ordered PbSnSe0.5Te1.5 (R-3m) by r²SCAN (remark: without LO-TO splitting) -> highest Γ-point phonon frequency 134 cm^-1
Ta5Au (Cmmm) by PBEsol (remark: without LO-TO splitting) -> highest Γ-point phonon frequency 178 cm^-1
Mn3Ga2Al (Cmmm) by PET-OMat-S (machine-learned potential) (remark: without LO-TO splitting) -> highest Γ-point phonon frequency 317 cm^-1
Ni2Zr2Ge3 (Cmcm) by PBEsol (remark: without LO-TO splitting) -> highest Γ-point phonon frequency 311 cm^-1
ordered Hf2Ge0.5Si0.5 (I422) by PBEsol (remark: without LO-TO splitting) -> highest Γ-point phonon frequency 332 cm^-1
Ta8W (I4/mmm) by PET-OMAD-S (machine-learned potential) (remark: without LO-TO splitting) -> highest Γ-point phonon frequency 147 cm^-1
Nb6Mo5Cu (Immm) by PBEsol (remark: without LO-TO splitting) -> highest Γ-point phonon frequency 249 cm^-1
La3MnGa3Ge2 (P-62m) by MACE-MPA-0 (machine-learned potential) (remark: not the ground state; without LO-TO splitting) -> highest Γ-point phonon frequency 170 cm^-1
Y5TiN6 (C2/m) by PET-MAD-S 1.6 (machine-learned potential) (remark: without LO-TO splitting) -> highest Γ-point phonon frequency 585 cm^-1
CaLaNiCu (Amm2) by PBEsol (remark: without LO-TO splitting) -> highest Γ-point phonon frequency 185 cm^-1
Ba6Sr2Pd (Fm-3m) by PBEsol (remark: without LO-TO splitting) -> highest Γ-point phonon frequency 104 cm^-1
Mn2AlSi (P4/mmm) by PBEsol (remark: without LO-TO splitting) -> highest Γ-point phonon frequency 359 cm^-1
VPd (P4/mmm) by r²SCAN (remark: without LO-TO splitting) -> highest Γ-point phonon frequency 242 cm^-1
SrCaNi3 (P3m1) by PET-OMat-S (machine-learned potential) (remark: without LO-TO splitting) -> highest Γ-point phonon frequency 269 cm^-1
SrLa2 (I4/mmm) by MACE-MPA-0 (machine-learned potential) (remark: without LO-TO splitting) -> highest Γ-point phonon frequency 101 cm^-1
MoCoNi2 (I4/mmm) by PET-OMat-S (machine-learned potential) (remark: without LO-TO splitting) -> highest Γ-point phonon frequency 266 cm^-1
InGaSSe (P2/m) by PBEsol (remark: without LO-TO splitting) -> highest Γ-point phonon frequency 339 cm^-1
Cd2ZnSeTe2 (Cmc21) by PBEsol (remark: without LO-TO splitting) -> highest Γ-point phonon frequency 208 cm^-1
TiTaCu (P4/nmm) by MACE-MPA-0 (machine-learned potential) (remark: without LO-TO splitting) -> highest Γ-point phonon frequency 247 cm^-1
Ge3As2P (C2/m) by rVV10 (remark: without LO-TO splitting) -> highest Γ-point phonon frequency 334 cm^-1
Hg2ZnTe3 (I-4m2) by PET-MAD-S 1.6 (machine-learned potential) (remark: without LO-TO splitting) -> highest Γ-point phonon frequency 172 cm^-1
K4ZnSb2 (R-3m) by MACE-MPA-0 (machine-learned potential) (remark: without LO-TO splitting) -> highest Γ-point phonon frequency 270 cm^-1
In3PSb2 (Cm) by MACE-MPA-0 (machine-learned potential) (remark: without LO-TO splitting) -> highest Γ-point phonon frequency 286 cm^-1
ordered FeGe0.5Si0.5 (P4/mmm) by PBEsol (remark: without LO-TO splitting) -> highest Γ-point phonon frequency 406 cm^-1
ordered NbW0.8Mo0.2 (P4/mmm) by PBEsol (remark: without LO-TO splitting) -> highest Γ-point phonon frequency 261 cm^-1
La8AgSn2 (C2/m) by PBEsol (remark: without LO-TO splitting) -> highest Γ-point phonon frequency 136 cm^-1
CaIrInGa2Al (Pmma) by PBEsol (remark: without LO-TO splitting) -> highest Γ-point phonon frequency 448 cm^-1
Ti4AuGaC2 (P-6m2) by PBEsol (remark: without LO-TO splitting) -> highest Γ-point phonon frequency 648 cm^-1
Ti3Co2Cu (P-3m1) by r²SCAN (remark: without LO-TO splitting) -> highest Γ-point phonon frequency 281 cm^-1
MnCo2Al3 (P4/mmm) by PET-OMat-S (machine-learned potential) (remark: without LO-TO splitting) -> highest Γ-point phonon frequency 389 cm^-1
VAu (P21/m) by PBEsol (remark: without LO-TO splitting) -> highest Γ-point phonon frequency 285 cm^-1
Al5P3Sb2 (Imm2) by PBEsol (remark: without LO-TO splitting) -> highest Γ-point phonon frequency 425 cm^-1